First-principles data

With LDA, we obtain for L12 Ni₃Pt (remark: doubtful: it includes the strain energy of another functional's geometry) a ΔE_mix vs. Fm3̄m Ni and Fm3̄m Pt of -55.50 meV/atom. Calculations on L10 NiPt (P4/mmm, tetragonal) with PET-OMat-S (machine-learned potential) (remark: doubtful: the cell and its end members may not have kept one structure) yield a ΔE_mix vs. Fm3̄m Ni and Fm3̄m Pt of -98.03 meV/atom. Calculations on L12 NiPt₃ (Pm3̄m, cubic) with PBE (remark: doubtful: it includes the strain energy of another functional's geometry) yield a ΔE_mix vs. Fm3̄m Ni and Fm3̄m Pt of -64.36 meV/atom.